Simulation summary

formula  case  method  remark  result
one F atom replacing one O atom in amorphous In-Ga-Zn oxide (In:Ga:Zn atomic ratio 4:2:3)  -  HSE06 (relaxed in HSE06)  a learned potential made the glass; not checked against measurements  site-to-site standard deviation of the oxygen vacancy filling energy (from ½F₂, charge 0 → +1, EF at the conduction band minimum) 0.28 eV
one Sr atom on free-standing pristine monolayer 1H-MoTe2  where it lands  r2SCAN+rVV10  this method missed its lab check  vertical distance from the sheet midplane 4.14 angstrom